rhombohedral La2Ni7 (under biaxial strain of +1% in the (0001) plane) was studied in PBE, where its density of states within about 0.4 eV of the Fermi level equals 0.952 states/eV per atom.

Within PET-OMat-S (machine-learned potential), InGa3Sb4 [P3m1] (remark: without LO-TO splitting) is found to have a highest zone-center phonon frequency of 202 cm-1.

MoP2 [C2/m] (+2.25% shear strain between [010] and [001]) was studied in LDA, where its density of states within about 0.2 eV of the Fermi level equals 0.248 states/eV per atom.

TiPtAl2 [Fm-3m] was studied in CHGNet 0.3.0 (machine-learned potential), where its volume equals 14.9 Å³/atom.

Within r²SCAN+rVV10, FeGa2Te4 [P-42m] (at 1.5 GPa) is found to have a net magnetic moment of 0.00 μB/atom.

PbSSeSn [R3m, No. 160] was studied in PET-OMAD-S (machine-learned potential), where its volume equals 26.0 Å³/atom.

F2INa [R-3m, No. 166] was studied in PBE0, where its calculated band gap equals 4.63 eV.

Within r2SCAN, HfGeTi2O8 [P2] (+1.2% biaxial strain in the (001) plane) is found to have a volume of 11.9 Å³/atom.

Within PBE, InNaO [P4/mmm] (+1.5% biaxial strain in the (001) plane) is found to have a lattice constant a of 3.468 Å, a lattice constant c of 4.499 Å, a density of 4.720 g/cm³, a mean distance to the nearest neighbour of 2.317 Å, a shortest distance from O to its first shell of neighbours of 2.250 Å and a longest distance from O to its first shell of neighbours of 2.452 Å.

Al4GaN6Y [P3m1, No. 156] was studied in SevenNet-0 (machine-learned potential) (remark: without LO-TO splitting), where its highest zone-center phonon frequency equals 769 cm-1.

AlLa2O6Sc [C2/m, No. 12] was studied in LDA, where its hole mass (harmonic mean over directions) equals 1.389 m_e.

Within r2SCAN, CHf5N5W [P3m1, No. 156] (P = 8 GPa) is found to have a volume of 11.2 Å³/atom.

Within r2SCAN, Ag4MnO6Se [C2/c, No. 15] is found to have a net magnetic moment of 0.00 μB/atom.

Within PBE, zinc silicon arsenide [P3m1, No. 156] is found to have a density of states within about 0.2 eV of the Fermi level of 0.217 states/eV per atom and a mean Fermi velocity of 3.466 10⁵ m/s.

Hf3Ti2N5 [C2/m] (+0.75% biaxial strain in the (100) plane) was studied in PET-OMAD-S (machine-learned potential), where its energy relative to the unstrained cell equals 1.785 meV/atom and its mean in-plane stress, positive in tension equals 3.550 GPa.

Within PBE+D3(BJ), HfSeTe [P3m1] is found to have a lattice constant a of 3.792 Å, a lattice constant c of 6.374 Å, a density of 8.054 g/cm³ and a mean distance to the nearest neighbour of 2.733 Å.